Compound  System  Method  Remark  Result
bare TiN(100)  reaction RuCpEt(CO)2 → Ru(C5H5)Et(CO)* + CO* (RuCpEt(CO)2 = dicarbonyl(cyclopentadienyl)(ethyl)ruthenium) at a full inhibitor layer of butanethiol (bound by BuSH → C4H9S* + ½ H2; 5.6 per nm²), 1.78 nm² cell  optB88-vdW//r²SCAN+rVV10  not checked against measurements; a structure isn't fully relaxed; from a constrained structure, not a true saddle; other bonds change too; the reference layer relaxed to a lower form  transition-state energy (relative to the separated reactants) 5.18 eV; shift of the transition-state energy by the inhibitor (inhibited less uninhibited surface, each at its best site) 5.68 eV
amorphous HfO2 with 6.7 OH/nm²  reaction O-H* + HfI4 → O-HfI3* + HI at a full inhibitor layer of bis(dimethylamino)dimethylsilane (bound by SiMe2(NMe2)2 + H* → SiC4H12N* + C2H7N; 1.7 per nm²), less one molecule per cell,, 10 Pa gas pressure, 1.19 nm² cell  transition-state theory on HSE06-D3(BJ)//r²SCAN+rVV10  not checked against measurements; from a constrained structure, not a true saddle; one patch of a glass that a learned potential made; other bonds change too; the top may be a constrained point on the way into the layer; with estimated vibrations  log10 of the reverse rate constant in s⁻¹ (250 °C) 2.3
α-cristobalite SiO2(101) with 4.9 Cl per nm²  reaction MoOCl4 → MoOCl3* + Cl* (opening one of the surface's Si-O bonds), 1.63 nm² cell  r²SCAN+rVV10  this method missed its lab check on barriers; a lower path may exist  activation barrier (from the adsorbed state) 3.46 eV; transition-state energy (relative to the separated reactants) 2.97 eV
bare W(110) slab  reaction MoO2Cl2 → MoO2Cl* + Cl* at a full inhibitor layer of butanethiol (bound by BuSH → C4H9S* + ½ H2; 6.1 per nm²), less one molecule per cell,, 1.48 nm² supercell  rev-vdW-DF2//r²SCAN+rVV10  not checked against measurements; the inhibitors move aside, over an unknown barrier; the reference layer relaxed to a lower form  reaction energy (from the separated reactants to the adsorbed products) -3.51 eV
bare Cu(111)  reaction HfCl4 → HfCl3* + Cl* at a full inhibitor layer of thiophene (bound by thiophene → C4H3S* + ½ H2; 4.7 per nm²), 1.48 nm² cell, gas at 10 Pa  transition-state theory on rev-vdW-DF2//r²SCAN+rVV10  not checked against measurements; the inhibitors move aside, over an unknown barrier; with estimated vibrations  Arrhenius activation energy of the reaction from the adsorbed state (250 °C) 1.32 eV; log10 of the rate constant of the reaction from the adsorbed state in s⁻¹ (250 °C) 0.4; log10 of the reverse rate constant in s⁻¹ (250 °C) 11.9; log10 of the forward rate per site in s⁻¹, ignoring the reverse reaction (250 °C) -9.6